Calculated properties

At the r2SCAN level, monoclinic Ag1 Ba8 Sr2 in C2/m shows a ⟨V_Bader⟩(Ba) of 59.4 Å3, a ⟨V_Bader⟩(Sr) of 72.9 Å3 and a ⟨V_Bader⟩(Ag) of 49.9 Å3.
According to r2SCAN+rVV10, monoclinic C15H10AgN5O4 in P2_1 has a ⟨V_Bader⟩(Ag) of 19.9 Å3, a ⟨V_Bader⟩(C) of 9.8 Å3, a ⟨V_Bader⟩(O) of 15.3 Å3, a ⟨V_Bader⟩(N) of 14.2 Å3 and a ⟨V_Bader⟩(H) of 5.5 Å3.
At the r2SCAN+rVV10 level, triclinic C30H24CoN4O8 in P-1 shows a ⟨V_Bader⟩(N) of 12.7 Å3, a ⟨V_Bader⟩(H) of 5.2 Å3, a ⟨V_Bader⟩(Co) of 9.2 Å3, a ⟨V_Bader⟩(C) of 9.5 Å3 and a ⟨V_Bader⟩(O) of 16.7 Å3.
At the r2SCAN+U level, triclinic As2 Co2 O7 in P1 shows a ⟨V_Bader⟩(Co) of 10.0 Å3, a ⟨V_Bader⟩(As) of 7.2 Å3 and a ⟨V_Bader⟩(O) of 13.7 Å3.
At the r2SCAN level, cubic Ge2 Ni1 in Fm-3m shows a ⟨V_Bader⟩(Ni) of 12.7 Å3 and a ⟨V_Bader⟩(Ge) of 16.6 Å3.
According to r2SCAN, orthorhombic Al3 Hf2 Ir2 Ni1 Zr1 in Amm2 has a ⟨V_Bader⟩(Hf) of 13.4 Å3, a ⟨V_Bader⟩(Zr) of 13.4 Å3, a ⟨V_Bader⟩(Ni) of 25.0 Å3, a ⟨V_Bader⟩(Ir) of 28.6 Å3 and a ⟨V_Bader⟩(Al) of 9.0 Å3.
At the r2SCAN level, hexagonal Y3 Zr4 in P6_3/m shows a ⟨V_Bader⟩(Y) of 22.7 Å3 and a ⟨V_Bader⟩(Zr) of 30.1 Å3.
According to r2SCAN, orthorhombic Co1 Ru1 W1 in Ima2 has a ⟨V_Bader⟩(W) of 14.0 Å3, a ⟨V_Bader⟩(Co) of 10.6 Å3 and a ⟨V_Bader⟩(Ru) of 15.2 Å3.
According to r2SCAN, monoclinic Ba2 C1 Ge2 Ru2 in C2/m has a ⟨V_Bader⟩(Ba) of 27.2 Å3, a ⟨V_Bader⟩(Ru) of 20.9 Å3, a ⟨V_Bader⟩(Ge) of 25.4 Å3 and a ⟨V_Bader⟩(C) of 14.0 Å3.
At the r2SCAN+U level, Mn3Cr2Ge3O12 in Ia-3d shows a ⟨V_Bader⟩(Mn) of 10.2 Å3, a ⟨V_Bader⟩(Cr) of 7.5 Å3, a ⟨V_Bader⟩(Ge) of 7.8 Å3 and a ⟨V_Bader⟩(O) of 12.5 Å3.
According to r2SCAN+rVV10, triclinic C12H8Cl6O2 in P-1 has a ⟨V_Bader⟩(C) of 7.7 Å3, a ⟨V_Bader⟩(H) of 6.3 Å3, a ⟨V_Bader⟩(O) of 15.8 Å3 and a ⟨V_Bader⟩(Cl) of 29.1 Å3.
According to r2SCAN, Li6AtBr5 in C2/m has a ⟨V_Bader⟩(Li) of 4.0 Å3, a ⟨V_Bader⟩(At) of 48.8 Å3 and a ⟨V_Bader⟩(Br) of 38.9 Å3.
According to r2SCAN+U, monoclinic Cu1 F6 Ga1 Rb1 in C2 has a ⟨V_Bader⟩(Rb) of 26.8 Å3, a ⟨V_Bader⟩(Cu) of 9.2 Å3, a ⟨V_Bader⟩(Ga) of 6.6 Å3 and a ⟨V_Bader⟩(F) of 15.4 Å3.
According to r2SCAN, hexagonal Ag3 Au12 In1 in P-6m2 has a ⟨V_Bader⟩(Ag) of 15.3 Å3, a ⟨V_Bader⟩(Au) of 18.5 Å3 and a ⟨V_Bader⟩(In) of 15.0 Å3.
At the r2SCAN level, tetragonal Pd1 Pt2 Ru1 in P4/mmm shows a ⟨V_Bader⟩(Ru) of 12.8 Å3, a ⟨V_Bader⟩(Pd) of 14.3 Å3 and a ⟨V_Bader⟩(Pt) of 15.9 Å3.
At the r2SCAN+rVV10 level, hexagonal Al1 Cs6 K3 Sb4 in P6_3/mmc shows a ⟨V_Bader⟩(Cs) of 41.7 Å3, a ⟨V_Bader⟩(K) of 24.1 Å3, a ⟨V_Bader⟩(Al) of 15.9 Å3 and a ⟨V_Bader⟩(Sb) of 63.5 Å3.
At the r2SCAN+rVV10 level, rhombohedral Bi3 Te8 Tl3 U1 in R-3m shows a ⟨V_Bader⟩(Tl) of 31.6 Å3, a ⟨V_Bader⟩(Bi) of 26.8 Å3, a ⟨V_Bader⟩(U) of 23.3 Å3 and a ⟨V_Bader⟩(Te) of 43.0 Å3.
According to r2SCAN+rVV10, orthorhombic Ba5 Bi2 Ir1 in Pnma has a ⟨V_Bader⟩(Ba) of 31.8 Å3, a ⟨V_Bader⟩(Ir) of 43.2 Å3 and a ⟨V_Bader⟩(Bi) of 56.0 Å3.
According to r2SCAN, K2SrOsO5 in Immm has a ⟨V_Bader⟩(K) of 18.9 Å3, a ⟨V_Bader⟩(Sr) of 17.8 Å3, a ⟨V_Bader⟩(Os) of 9.7 Å3 and a ⟨V_Bader⟩(O) of 14.4 Å3.
At the r2SCAN level, rhombohedral Ag2 Au4 Ca1 Sn1 in R-3m shows a ⟨V_Bader⟩(Ca) of 12.2 Å3, a ⟨V_Bader⟩(Ag) of 17.9 Å3, a ⟨V_Bader⟩(Au) of 22.8 Å3 and a ⟨V_Bader⟩(Sn) of 17.9 Å3.
At the r2SCAN level, orthorhombic Al6 Ca1 Fe6 in Immm shows a ⟨V_Bader⟩(Ca) of 12.1 Å3, a ⟨V_Bader⟩(Fe) of 17.4 Å3 and a ⟨V_Bader⟩(Al) of 11.3 Å3.
According to r2SCAN+rVV10, Cs2AuICl6 in I4/mmm has a ⟨V_Bader⟩(Cs) of 41.5 Å3, a ⟨V_Bader⟩(Au) of 20.2 Å3, a ⟨V_Bader⟩(I) of 27.2 Å3 and a ⟨V_Bader⟩(Cl) of 32.1 Å3.
According to r2SCAN, tetragonal C1 Cr2 Si2 Y1 in P4/mmm has a ⟨V_Bader⟩(Y) of 14.3 Å3, a ⟨V_Bader⟩(Cr) of 10.3 Å3, a ⟨V_Bader⟩(Si) of 18.6 Å3 and a ⟨V_Bader⟩(C) of 11.2 Å3.
At the r2SCAN+U level, monoclinic K2 Li2 O4 Pu1 in C2/m shows a ⟨V_Bader⟩(K) of 19.2 Å3, a ⟨V_Bader⟩(Li) of 2.9 Å3, a ⟨V_Bader⟩(Pu) of 16.1 Å3 and a ⟨V_Bader⟩(O) of 16.9 Å3.